compound & symmetry & method & bulk modulus K [GPa] \\
\hline
rhombohedral CCaN₂ & R-3m & r2SCAN+rVV10 & 78 \\
orthorhombic GeSi₂Ti₃ & Pnma & r2SCAN meta-GGA & 149 \\
triclinic Ba₄Mn₄O₂₈P₇V & P1 & r2SCAN+U & 57 \\
monoclinic BiTe₁₅Zr₈ & C2/m & r2SCAN meta-GGA & 21 \\
monoclinic Ag₈Cd₃InCmSn₃Te₁₂S₄ & Pm & r2SCAN+rVV10 & 42 \\
rhombohedral AsInMgTe & R3m & r2SCAN+rVV10 & 48 \\
monoclinic OZr & C2/m & r2SCAN meta-GGA & 176 \\
tetragonal BiI₄LaO₄Pr₂ & P4mm & r2SCAN meta-GGA & 24 \\
orthorhombic Ag₁₃Cu₄I₁₅Te₃ & Pmm2 & r2SCAN+rVV10 & 31 \\
hexagonal B₁₀InNb₂S₂Ti₄ & P-6m2 & r2SCAN meta-GGA & 155 \\
orthorhombic O₃PrSc & Pnma & r2SCAN meta-GGA & 172 \\
TaWCoTl & I4/mmm & r2SCAN meta-GGA & 134 \\
Sr2CdS2F2 & P42/nmc & r2SCAN meta-GGA & 61 \\
tetragonal CuLiO₂ & I4₁/amd & r2SCAN+U & 95 \\
hexagonal C₈CsP₄Se₈Ta₁₆ & P-6m2 & r2SCAN meta-GGA & 62 \\
rhombohedral C₃₁Ti₃₀Y & R-3 & r2SCAN meta-GGA & 256 \\